Nb2W2CN3 (Pm, monoclinic), Ti(W) defect (next to 2 C and 4 N), 1/6 substitution | PBEsol | substitution energy -2.61 eV
rock-salt TiN (Fm-3m) | PBE | DOS within ~0.2 eV of E_F 0.425 states/eV per atom | average band velocity magnitude at E_F 7.003 10⁵ m/s
YAl2 (Fd-3m, cubic), neutral B(i) defect, 24-atom host supercell, Y-rich regime | PBEsol | defect formation energy 1.83 eV
ZnPb (Pm-3m, cubic), (110) face, d_slab = 15.5 Å | r2SCAN | workfunction 4.05 eV
CdZnCl4 (C2/m), sheet, 1 layer | HSE06@PBE | E_vac − E_CBM 3.38 eV
GeSiCSn (P3m1, trigonal) | PBEsol | DOS within ~0.2 eV of E_F 0.075 states/eV per atom
Si4GeC2Sn (Pm) | PET-MAD-S 1.6 (machine-learned potential) | atomic volume 16.2 Å³/atom
CoNi2Al3 (P-3m1, trigonal), (10-10) face, d_slab = 3.5 Å | EAM (force field) | surface formation energy 2.79 J/m^2
monoclinic HfO2 (P2_1/c, monoclinic), (010) face, d_slab = 5.2 Å | PBE0@PBE | valence band maximum below the vacuum level 5.52 eV
ilmenite CdTiO3, N(O) defect, N doping level: 16.7% | PBEsol | unit cell dimension a 5.261 Å | unit-cell parameter c 14.95 Å | average nearest-neighbor distance at the doped site 1.980 Å | change in average atomic volume 1.609 %
MnPTe3, Ge(P) defect in a sheet, 1/6 substitution | MACE-MPA-0 (machine-learned potential) | substitution energy -0.57 eV
Ba3ZrSnO7 (I4mm, tetragonal), neutral V(O) defect (next to 1 Sn and 1 Zr), calculated in a cell of 24 atoms | PBE | mean outward NN displacement Δr around the defect -0.028 Å | maximum host-atom displacement 0.184 Å
Janus PtSSe (P3m1) | PBE+D3(BJ) | unit cell dimension a 3.676 Å | unit-cell parameter c 4.719 Å
Ca2NI (R-3m, rhombohedral) | RPBE | theoretical lowest direct bandgap 2.455 eV
4H-GeC (P6_3mc, hexagonal), neutral V(C) defect (site 1 of 2), biaxially strained by -2% in the (0001) plane, cell of 32 atoms | LDA | theoretical energy of the lowest unoccupied state relative to the highest occupied state 0.000 eV
RhCuAl4 (I422, tetragonal), Mn(Cu) defect, 1/4 substitution | PBEsol | substitution energy 0.47 eV